Calculated properties

Crystal & Space group & System & Method & Remark & Result \\
\hline
NiCuIn2 & P-6m2 & - & HSE06 & - & density of states within about 0.2 eV of the Fermi level 0.371 states/eV per atom \\
CoNiAl2 & Pmma & at the lattice parameters of RhNiAl2 & PBEsol & - & density of states within about 0.2 eV of the Fermi level 0.644 states/eV per atom \\
CsCl-type plutonium selenide & - & - & optB86b-vdW & doubtful: the average over energy may be far from the value at the Fermi level itself, and can even change the other way & density of states within about 0.2 eV of the Fermi level 1.694 states/eV per atom; mean Fermi velocity 1.048 10⁵ m/s \\
Zr2TaS5Te & Cm & - & r²SCAN+D3(BJ) & doubtful & density of states within about 0.2 eV of the Fermi level 0.389 states/eV per atom \\
Zn2Pb2SnSe5 & I4/mmm & P = 4 GPa & LDA & - & density of states within about 0.2 eV of the Fermi level 0.109 states/eV per atom \\
Mn2SiGe & P21 & - & v2-sregTM & - & density of states within about 0.2 eV of the Fermi level 0.487 states/eV per atom; spin polarisation near the Fermi level -75.53 %; largest spin moment on one atom 1.149 μB \\
CaLaIr4As4 & P4/mmm & - & LDA & - & density of states within about 0.2 eV of the Fermi level 0.523 states/eV per atom \\
CsLaTa2O6 & Fm-3m & - & PBEsol & - & density of states within about 0.2 eV of the Fermi level 0.294 states/eV per atom; shear modulus (Hill average) 90.05 GPa; Young's modulus (Hill average) 235.5 GPa; elastic constant C11 387.9 GPa; elastic constant C12 112.3 GPa; elastic constant C44 67.29 GPa \\
IrCo7 & Fm-3m & - & LDA & - & density of states within about 0.2 eV of the Fermi level 1.538 states/eV per atom; spin polarisation near the Fermi level -37.85 %; largest spin moment on one atom 1.815 μB \\
Pt2ZnGe2 & P-3m1 & P = 2 GPa & r²SCAN & - & density of states within about 0.2 eV of the Fermi level 0.387 states/eV per atom \\
TiNi4Al5 & P4/mmm & (001) plane strained biaxially by -1% & PBEsol & - & density of states within about 0.2 eV of the Fermi level 0.499 states/eV per atom; energy relative to the unstrained cell 1.864 meV/atom; mean in-plane stress, positive in tension -2.086 GPa \\
L12 Fe3Pt & - & - & r²SCAN & doubtful: the cells may differ in a second way, such as a distortion that only some of them made, so their differences needn't come from the stated change & density of states within about 0.2 eV of the Fermi level 0.959 states/eV per atom \\
Mo2RhPt & Cmmm & strained +4.5% in shear between [100] and [010] & LAK & - & density of states within about 0.2 eV of the Fermi level 0.664 states/eV per atom; mean Fermi velocity 5.018 10⁵ m/s; energy relative to the unstrained cell 16.70 meV/atom; shear stress 7.746 GPa \\
MnCo2 & Fd-3m & on the lattice of TiCo2 & WC & - & density of states within about 0.2 eV of the Fermi level 1.127 states/eV per atom; spin polarisation near the Fermi level -54.58 %; largest spin moment on one atom 3.288 μB \\
RhGa2 & Fm-3m & at the lattice parameters of RhSn2 & LDA & - & density of states within about 0.2 eV of the Fermi level 0.663 states/eV per atom; mean Fermi velocity 6.324 10⁵ m/s; shear modulus (Hill average) 19.53 GPa; Young's modulus (Hill average) 45.71 GPa; elastic constant C11 45.03 GPa; elastic constant C12 12.15 GPa \\
Li7Ni2 & P-31m & on the lattice of Li7Au2 & PBEsol & - & density of states within about 0.2 eV of the Fermi level 0.642 states/eV per atom \\
SnGe & Amm2 & -0.5% uniaxial strain along [100] & r²SCAN & - & density of states within about 0.2 eV of the Fermi level 0.365 states/eV per atom; uniaxial stress, positive in tension -0.369 GPa \\
ZrIrSn & P-62m & - & optB86b-vdW & - & density of states within about 0.2 eV of the Fermi level 0.199 states/eV per atom \\
P2Br3I3 & P-6 & at 3 GPa & r²SCAN+D3(BJ) & - & density of states within about 0.2 eV of the Fermi level 0.910 states/eV per atom \\
NbPt2Ni & I4/mmm & - & GAM & - & density of states within about 0.2 eV of the Fermi level 0.514 states/eV per atom; mean Fermi velocity 4.065 10⁵ m/s; shear modulus (Hill average) 113.6 GPa; Young's modulus (Hill average) 289.4 GPa; elastic constant C11 293.1 GPa; elastic constant C12 181.6 GPa \\
TiAgAl3 & P3m1 & P = 20 GPa & LAK & - & density of states within about 0.2 eV of the Fermi level 0.499 states/eV per atom \\
HfTi3Ge4 & Pmmm & on the lattice of HfTi3Si4 & rev-vdW-DF2 & - & density of states within about 0.2 eV of the Fermi level 0.479 states/eV per atom \\
Co2Ag2GaSb & P-6m2 & - & r²SCAN & - & density of states within about 0.2 eV of the Fermi level 0.750 states/eV per atom \\
Ba2Cu4Sn3Bi & P-4m2 & - & HISS & - & density of states within about 0.2 eV of the Fermi level 0.379 states/eV per atom \\